First-principles data

Task: estimate the MGGAC result for Ba₃MgFe₂O₉ (P3̄m1).
Answer: largest spin moment on one atom 2.483 μB

Task: estimate the HSE06 result for Zr₂Ti₃CrN₆ (C2/m).
Answer: largest spin moment on one atom 2.587 μB

Q: What does LDA give for TlMnAsI₆ (P312)?
A: The largest spin moment on one atom is 4.516 μB.

Task: estimate the r2SCAN result for the (111) face of L12-ordered CoPt₃ (11.1 Å film).
Answer: largest spin moment on one atom 2.309 μB

Task: estimate the r2SCAN result for the Ru_Ta defect in double perovskite strontium yttrium tantalate (1 in 4) (remark: doubtful: two programs disagree under PBEsol).
Answer: largest spin moment on one atom 1.810 μB

Q: What does PBEsol give for the Pd_Ni defect in HNiOF (R3m) (1 in 7)?
A: The largest spin moment on one atom is 1.584 μB.

Q: What does PBEsol+SOC give for TiVMo2O10 (P4)?
A: The largest spin moment on one atom is 0.825 μB and the largest orbital moment on one atom, in size is 0.036 μB.

Q: What does PBEsol give for Ba₂CoB₂O₆ (C2/m) (remark: not the ground state)?
A: The largest spin moment on one atom is 2.548 μB.

Q: What does HSE06 give for the Mo_V defect (site 1 of 2) in tavorite LiPVO₄F (25% Mo) (remark: doubtful: differences from other cells or methods may come from unequal k-meshes, smearings or other settings)?
A: The largest spin moment on one atom is 1.974 μB.

Task: estimate the r2SCAN+rVV10 result for the V_Cs⁰ defect in Cs₂TlTiCl₆ (R3̄) (30-atom cell) (remark: doubtful: the run may have ended in a false, metastable or unconverged electronic or spin state).
Answer: largest spin moment on one atom 0.849 μB

Q: What does optB86b-vdW+U+SOC give for a sheet of UO2Br?
A: The largest spin moment on one atom is 0.838 μB and the largest orbital moment on one atom, in size is 1.732 μB.

Q: What does r2SCAN give for Cs₂KMoF₆ (Fm3̄m)?
A: The largest spin moment on one atom is 1.973 μB.